Simulation summary

Crystal  Symmetry  Functional  Volume per atom [Å^3/atom]
BaAu10In2  Fmmm  r²SCAN  21